{"formula": "Ru2Pt2CuAgAl12", "sg": "I4mm", "xc": "DFT (r2SCAN)", "remark": "doubtful: the cell and its end members may not have kept one structure", "mixing enthalpy with respect to P4mm RuPtCuAl6 and P4mm RuPtAgAl6 [meV/atom]": -0.110}